When the (111) surface of Mg3Hf2ZrN6 (C2/m) (ending in MgHfN2 over MgZrN2, from the bulk band edges) is calculated with HSE06 hybrid DFT, the EA is 2.72 eV. We ran r²SCAN+U on the (110) surface of TaVO4 (C2/m) (ending in O over O and V, from the bulk band edges) and found that its EA is 3.79 eV. We ran HSE06 hybrid DFT on the (101) face of La3BO3N2 (Pnma, #62) (outermost layer LaN, subsurface O, from the bulk band edges) and found that its EA is 1.78 eV. We ran r²SCAN+rVV10 on the (103) face of Al2MnTe4 (I-42m, #121) (outermost layer Te, subsurface Al, from the bulk band edges) and found that its EA is 4.40 eV. When the (11-1) surface of Cu2HgGeSeS3 (Cm) (ending in half a plane of Hg over S and Cu, from the bulk band edges) is calculated with HSE06 hybrid DFT, the EA is 4.61 eV. We ran HSE06 hybrid DFT on the (130) face of ZrHf2N4 (Cmcm, #63) (outermost layer N, subsurface Zr, from the bulk band edges) and found that its EA is 3.71 eV. We ran HSE06 hybrid DFT on the (10-12) face of ZnTe (P6_422, #181) (outermost layer ZnTe, subsurface ZnTe and ZnTe, from the bulk band edges) and found that its EA is 4.11 eV. In the lab, ZnTe (cubic, F-43m) shows an electron affinity of 3.53 eV (298 K). We ran HSE06 hybrid DFT on the (01-12) face of α-quartz-type GaAsO4 (P3_121, #152) (outermost layer O, subsurface O, from the bulk band edges) and found that its EA is 4.19 eV. We ran HSE06 hybrid DFT on the (001) face of CuAg2AsS4 (I-4, #82) (outermost layer Ag (out of AgCu), subsurface 2 S, from the bulk band edges) and found that its EA is 4.18 eV. When the (010) face of C8H8CoN4O2S2 (P2_1/c, #14) (outermost layer H, subsurface H and C, from the bulk band edges) is calculated with HSE06 hybrid DFT, the EA is 3.14 eV. When the (10-10) surface of Na6MnTe4 (P63mc) (ending in Na over 2 Na, from the bulk band edges) is calculated with r²SCAN+rVV10, the EA is 1.52 eV. When the (110) surface of MgVN2 (P2/c) (ending in N over Mg, from the bulk band edges) is calculated with r2SCAN meta-GGA, the EA is 3.79 eV. When the (100) face of CuTh2P3O12 (C2/c, #15) (outermost layer half a layer of O, subsurface P, from the bulk band edges) is calculated with r2SCAN meta-GGA, the EA is 2.32 eV. When the (010) face of Cu2SiTe3 (Cc, #9) (outermost layer CuSiTe2, subsurface Cu2Te2, from the bulk band edges) is calculated with HSE06 hybrid DFT, the EA is 4.04 eV. We ran HSE06 hybrid DFT on the (101) face of BaSi2-type BaGe2 (outermost layer Ge, subsurface BaGe3, from the bulk band edges) and found that its EA is 2.90 eV. When the (10-10) face of Zn2Ba2O2TeSe (P3m1, #156) (outermost layer half a layer of Zn2O2, subsurface BaSe, from the bulk band edges) is calculated with HSE06 hybrid DFT, the EA is 2.53 eV.